compound, system, method, remark, quadrupole coupling C_Q of ⁷¹Ga [MHz]
InGaZnO4 (amorphous), "Ga atom (bonded to 5 O; 3.29 Å from the defect) at interstitial H (charge +1; as a hydroxyl; nearest metals Zn at 2.2 Å, Zn at 2.4 Å, Zn at 2.7 Å, In at 2.7 Å and In at 2.9 Å)", LAK on r2SCAN geometries, such values missed their lab check; a learned potential made the glass, 13.9
Ga2O3 (amorphous), "Ga atom (bonded to 4 O at 1.82 to 1.86 Å), melt-quench model no. 4, without defects", LAK on r2SCAN geometries, such values missed their lab check; a learned potential made the glass, -6.5